Crystal  Space group  System  Functional  Average volume per atom [Å³/atom]
Sr3Cd2SnGe  C2/c  -  r2SCAN  32.1
Mo3GaC2  P63/mmc  -  SOGGA  12.1
Mn6SiGeC2  I-42m  +2% biaxial strain in the (001) plane  SevenNet-l3i5 (machine-learned potential)  11.3
SiGe7  P-4m2  +1.5% uniaxial strain along [001]  AM05  22.9